Simulation summary

compound; space group; case; functional; remark; result
MnCuAs; Pnma; interstitial F; DFT-r2SCAN; -; "effective volume of one added fluorine atom 18.4 Å3; change in the cell's net magnetic moment due to a single fluorine interstitial 0.00 μ_B"
Pt2Ge5 (platinum germanide); C2/c; F interstitial; DFT-r2SCAN; -; "effective volume of one added fluorine atom 11.7 Å3; change in the cell's net magnetic moment due to a single fluorine interstitial 0.00 μ_B"
Gd3AlO6 (gadolinium aluminum oxide); Cmc21; F interstitial; DFT-r2SCAN; -; "effective volume of one added fluorine atom 5.2 Å3; change in the cell's net magnetic moment due to a single fluorine interstitial -1 μ_B"
MgZn2Te3 (magnesium zinc telluride); Cc; F interstitial; r²SCAN+rVV10; -; "effective volume of one added fluorine atom -0.8 Å3; change in the cell's net magnetic moment due to a single fluorine interstitial 0.00 μ_B"
tetragonal diplatinum silicide; -; F interstitial; DFT-r2SCAN; -; "effective volume of one added fluorine atom 5.0 Å3; change in the cell's net magnetic moment due to a single fluorine interstitial 0.00 μ_B"
La9Ni5O19 (lanthanum nickel oxide); Fmm2; F interstitial; r²SCAN+U; -; "effective volume of one added fluorine atom -3.6 Å3; change in the cell's net magnetic moment due to a single fluorine interstitial 0.54 μ_B"
Cd2MgSe2S; Cmc21; F interstitial; r²SCAN+rVV10; -; "effective volume of one added fluorine atom 1.0 Å3; change in the cell's net magnetic moment due to a single fluorine interstitial 0.00 μ_B"
hexagonal nickel(II) sulfide; -; F interstitial; DFT-r2SCAN; -; "effective volume of one added fluorine atom 126.0 Å3; change in the cell's net magnetic moment due to a single fluorine interstitial 2.99 μ_B"
CdZn3Te4; P-43m; interstitial F; r²SCAN+rVV10; -; "effective volume of one added fluorine atom 1.8 Å3; change in the cell's net magnetic moment due to a single fluorine interstitial 0.00 μ_B"
Cu3Ag intermetallic; P4/nmm; F interstitial; DFT-r2SCAN; -; "effective volume of one added fluorine atom 24.1 Å3; change in the cell's net magnetic moment due to a single fluorine interstitial 0.00 μ_B"
MgHg2Cd2Te5 (magnesium mercury cadmium telluride); I-4m2; F interstitial; r²SCAN+rVV10; -; "effective volume of one added fluorine atom -2.7 Å3; change in the cell's net magnetic moment due to a single fluorine interstitial 0.00 μ_B"
ZnRuO4 (zinc ruthenium oxide); P2/c; F interstitial; DFT-r2SCAN; with one O atom pushed out of its site; effective volume of one added fluorine atom 15.9 Å3